{"compound": "AlInPt4Y2", "system": "(10-10)-oriented film, ~8 Å thick, outermost Pt replaced by Ag", "method": "DFT-HSE06", "calculated band gap [eV]": 0.00}
{"compound": "Ca2Sc2Sb2P", "space_group": "I4/mmm", "method": "MACE-MPA-0 (machine-learned potential)", "volume [Å³ per atom]": 27.4}
{"compound": "ZrNbMn4", "space_group": "P-3m1", "system": "(10-10) surface, 12.5 Å film", "method": "DFT-r2SCAN", "mean distance to the nearest neighbour [Å]": 2.618, "distance between the film's outermost nuclei [Å]": 12.36, "shortest distance between two atoms [Å]": 2.466}
{"compound": "Zr6MoAg", "space_group": "C2/m", "system": "(100) surface, 7.0 Å film", "method": "DFT (LDA)", "work function [eV]": 4.19}
{"compound": "triclinic CdSe3Sn5Te3", "space_group": "P1, #1", "method": "PET-MAD-S 1.6 (machine-learned potential)", "elastic Debye temperature [K]": 169.1}
{"compound": "monoclinic Al8CuIrNi4Pt2", "space_group": "C2/m, #12", "method": "DFT-HSE06", "calculated band gap [eV]": 0.00}
{"compound": "monoclinic CaClO2Y", "space_group": "C2/m, #12", "method": "r²SCAN+D3(BJ)-ATM", "mean electron effective mass [electron masses]": 0.46}
{"compound": "TiCu3Zn4", "space_group": "P4/mmm", "system": "neutral Zn-on-Ti antisite, 32-atom cell", "method": "SOGGA", "density of states within about 0.4 eV of the Fermi level [states/eV per atom]": 0.428}
{"compound": "Al5NP3As", "space_group": "Imm2", "method": "DFT-HSE06", "remark": "doubtful: it includes the strain energy of another functional's geometry", "formation energy [eV per atom]": -0.69}
{"compound": "monoclinic Hf3O8Zr", "space_group": "Pm, #6", "system": "neutral zirconium antisite on the hafnium site (site 3 of 3), periodic cell with 48 atoms", "method": "GW (G0W0@r²SCAN)", "calculated widest gap near the Fermi level [eV]": 4.601, "calculated gap between filled and empty levels [eV]": 4.601}
{"compound": "tetragonal InNb3", "space_group": "P4/mmm, #123", "method": "DFT (LDA)", "density of states within about 0.4 eV of the Fermi level [states/eV per atom]": 0.682}
{"compound": "Ag3MnP2O8", "space_group": "P-1", "system": "neutral O interstitial, 42-atom cell, from the pure elements", "method": "DFT-r2SCAN", "formation energy [eV]": 1.83}